lead zirconium titanium oxide Pb₂ZrTiO₆ in No. 160, Pd at the Zr position (Pd_Zr); DD-RSH-CAM (remark: less sure for a partly filled d or f shell); transition level above valence band (0/-2) 1.44 eV; transition level below conduction band (0/-2) 2.97 eV; transition level above valence band (-2/-3) 2.54 eV; transition level below conduction band (-2/-3) 1.88 eV; transition level above valence band (-3/-4) 2.92 eV; transition level below conduction band (-3/-4) 1.50 eV